Task: estimate the harmonic transition-state theory on r²SCAN+rVV10//rev-vdW-DF2 result for the F-transfer step from adsorbed CF3 to the Rh(100) surface, CF3* → CF2* + F* (remark: the same calculation in rev-vdW-DF2 missed its lab check on barriers).
Answer: log10 of the rate constant of the forward reaction in s⁻¹ at 200 °C 9.3, log10 of the rate constant of the forward reaction in s⁻¹ at 300 °C 10.0, log10 of the rate constant of the forward reaction in s⁻¹ at 400 °C 10.4 and log10 of the site-normalized backward rate constant in s⁻¹ at unit coverages, 300 °C 3.9

Q: What does harmonic transition-state theory on RPBE//rev-vdW-DF2 give for the reaction Ru(dmpd)2* + H* → Ru(dmpd)* + Hdmpd* on Ru(10-11) (Hdmpd: 2,4-dimethyl-1,3-pentadiene, dmpd: 2,4-dimethylpentadienyl) (remark: the path may rise further; a lower path, on which other bonds change too, may exist; only an estimate, as no saddle converged)?
A: The log10 of the forward rate constant in s⁻¹ at 200 °C, per site at unit coverages is 7.2, the log10 of the forward rate constant in s⁻¹ at 300 °C, per site at unit coverages is 8.1, the log10 of the forward rate constant in s⁻¹ at 400 °C, per site at unit coverages is 8.8 and the log10 of the site-normalized backward rate constant in s⁻¹ at unit coverages, 300 °C is -14.0.